Calculated properties

## α-cristobalite SiO₂(101) with a single-silanol surface concentration of 4.9 × 10¹⁴ cm⁻², reaction O-Si(SiCl3)Cl2* + OH → O-Si(SiCl3)Cl(OH)* + Cl (ligand's substitution by a radical; following O-H* + Si2Cl6 → O-Si(SiCl3)Cl2* + HCl; the grafted Si is bonded to one O of the surface; SiCl3 = trichlorosilyl), 1.63 nm² cell
r2SCAN+rVV10 results
remark: not checked against measurements; a barrierless path may exist
activation barrier (from the adsorbed state): 0.02 eV
transition-state energy (relative to the separated reactants): -0.25 eV
reverse barrier (from the adsorbed products): 0.83 eV
overall barrier (largest rise from any state to a later one, desorption included): 0.33 eV